Formula; Symmetry; System; Functional; Result
YScAs2O8; I-4m2; V_As^{0} (site 1 of 2), vs. pure elements, 36 atoms/cell; PBEsol; formation energy 12.8 eV
MnFeGa2; P4/mmm; Ga_Mn^{0}, 32-atom supercell; SOGGA; "density of states within about 0.4 eV of the Fermi level 0.732 states/eV per atom; spin polarisation near the Fermi level -41.37 %; net spin moment of the cell 33.1 μB; largest spin moment on one atom 2.963 μB"